Calculated properties

Q: What does DFT-PBEsol give for the Vac$_\text{Al}$ (q = 0) defect (site 6 of 7) in Al$_7$P$_6$As (R3m, rhombohedral) (56-atom supercell, referenced to the pure elements)?
A: The formation energy is 4.9 eV.